an unsupported ultrathin film of rutile-phase GeO2 (P42/mnm) consisting of 4 cation planes parallel to (110) (2×1 cell, 1 × (O → 2 Cl) on each face, 36 Å² cell) was studied in r²SCAN+rVV10 (remark: not checked against measurements), where its average bond length d_avg of Cl at the surface (cation coordination number 1) equals 2.17 Å, its mean QTAIM charge of surface chlorine bonded to 1 cation equals -0.54 e, its avg. bond length of surface Cl (CN = 2) equals 2.33 Å, its average q_Bader of surface Cl bound to 2 cations equals -0.50 e, its avg. bond length of surface O (CN = 2) equals 1.78 Å and its average q_Bader of surface O bound to 2 cations equals -1.20 e.